| Compound | Space group | System | Method | Magnetic moment of W (at the transition state) [μB] | Relaxation volume (at the transition state) [Å³] | Shortest W-Hf distance (at the transition state) [Å] |
|---|---|---|---|---|---|---|
| hafnium (Hf) | P63/mmc, no. 194 | vacancy-assisted tungsten migration, on Hf's site, paired with a vacancy of Hf | r2SCAN | 0.0 | -16.1 | 2.61 |